{"formula": "SiO2 on Si0.5Ge0.5(001) coherently strained to Si", "case": "Si dangling bond (backed by two Si and one Ge, a centre of the Pb family) near the interface, 0.9 Å into the Si0.5Ge0.5 from interface 1, total charge -1, reaction: Si-H + H in a bond of the channel → bare Si + H2", "xc": "r²SCAN", "remark": "one path at one site in one model; the bonds that change differ from those named; the products have a lower arrangement; the same calculation in HSE06 missed its lab check", "energy of the final state relative to the neutral dangling bond alone, H2 in the gas and an electron at the conduction edge of Si0.5Ge0.5 [eV]": -0.11}